Calculated properties

GeN8Si5 (space group #6), -3.6% (001) biaxial strain, out-of-plane dimension fixed / vdW-DF-cx / hole eff. mass (directional harmonic avg.): 1.229 m_e
AuIn2Sb3 (space group #9) / PET-OMat-S (machine-learned potential) / bulk modulus K: 40 GPa